First-principles data

Cd9TeSe8 (Cm) (closely spaced impurity pair) was studied in DFT (r2SCAN), where its minimum Te–Te separation equals 4.411 angstrom.